| Formula | System | Theory | Remark | Electron affinity [eV] |
|---|---|---|---|---|
| AlGaSSe | 2D sheet, parallel bilayer, Se-on-S stacking | LDA | doubtful | 3.6 |